First-principles data

Q: What does HSE06 give for the (Al_Sn–Nb_Sn) defect complex in rutile SnO2 (charge +1, spin 1/2, about Cs symmetry, nucleus: Sn with 6 O at 2.05 to 2.10 Å, 4.63 Å from the atom with the most spin, mean of 2 alike) (remark: the isotropic part lacks core polarization)?
A: The ¹¹⁹Sn isotropic hyperfine parameter is 28.8 MHz and the axial component b of the tin-119 hyperfine tensor (A∥ = A_iso + 2b) is -1.57 MHz.

Task: estimate the HSE06 result for the (O_C–Sn_C) defect complex in cubic diamond (C) (charge +1, spin 1/2, about Cs symmetry, nucleus: Sn with 1 O at 1.88 Å and 5 C at 1.88 to 2.58 Å, part of the defect, 2.61 Å from the atom with the most spin) (remark: the isotropic part lacks core polarization).
Answer: ¹¹⁹Sn isotropic hyperfine parameter 124 MHz and axial component b of the tin-119 hyperfine tensor (A∥ = A_iso + 2b) -13.5 MHz